Calculated properties

Task: estimate the harmonic transition-state theory on optB88-vdW//rev-vdW-DF2 result for the surface reaction SiN(C(CH3)(NCH3))(CH3)(ads) → Me-amd(ads) + Si(ads) on Ru(0001) (Me-amd: N,N'-dimethylacetamidinate) (remark: the same calculation in rev-vdW-DF2 missed its lab check on barriers).
Answer: base-10 logarithm of the forward reaction rate constant in s⁻¹ at 200 °C 11.3, base-10 logarithm of the forward reaction rate constant in s⁻¹ at 300 °C 11.7, base-10 logarithm of the forward reaction rate constant in s⁻¹ at 400 °C 12.1 and log10 of the reverse rate constant in s⁻¹ at 300 °C, per site at unit coverages 8.4

Q: What does harmonic transition-state theory on rev-vdW-DF2 give for the dissociation of adsorbed HCOO into adsorbed HCO and O on Mo(111) (remark: this method missed its lab check on barriers)?
A: The base-10 logarithm of the forward reaction rate constant in s⁻¹ at 200 °C is 5.9, the base-10 logarithm of the forward reaction rate constant in s⁻¹ at 300 °C is 7.1, the base-10 logarithm of the forward reaction rate constant in s⁻¹ at 400 °C is 7.9 and the log10 of the reverse rate constant in s⁻¹ at 300 °C, per site at unit coverages is 3.3.